{"formula": "amorphous InGaZnO₄ cooled from the melt at 3 K/ps", "case": "O atom (bonded to 2 In, 1 Ga and 1 Zn; to 2 In and 1 Ga without the defect; 2.10 Å from the defect) at an O vacancy holding two H (charge 0; as two H on metals; the missing O was bonded to 2 In and 1 Zn; nearest metals In at 2.0 Å, In at 2.1 Å, Zn at 2.2 Å, Ga at 2.9 Å and Zn at 3.3 Å)", "xc": "r²SCAN", "remark": "such values missed their lab check; a learned potential made the glass", "C_Q(¹⁷O) [MHz]": 2.05, "asymmetry parameter of the nuclear quadrupole interaction": 0.31}